We ran r2SCAN meta-GGA on SrAg₂PbS₄ [No. 121] (remark: without LO-TO splitting) and found that its ω_max(Γ) is 303 cm^-1.